Ca3PdNi (P2_1/m)
functional: optPBE-vdW
remark: doubtful: it includes the strain energy of another functional's geometry
formation energy from the elements: -0.44 eV per atom

Pb3CdS2Se2 (R-3m)
functional: HSE06
formation energy from the elements: -0.58 eV per atom

monoclinic SmNbO4
functional: PBEsol
formation energy from the elements: -3.03 eV per atom

HfSeTe (P-3m1), nanosheet, 1 layer
functional: vdW-DF2
remark: doubtful: it includes the strain energy of another functional's geometry
formation energy from the elements: -0.96 eV per atom